Crystal & Space group & Method & Result \\
\hline
Sc$_2$SbTe & P6$_3$/mmc & r2SCAN+rVV10 & λ$_{dip}$ (reflectance) 520 nm; minimum reflectance of the dip 33 % \\
perovskite KNiF3 & Pm-3m & r2SCAN+U & average Bader charge of K 0.90 e; average Bader charge of Ni 1.49 e; average Bader charge of F -0.80 e \\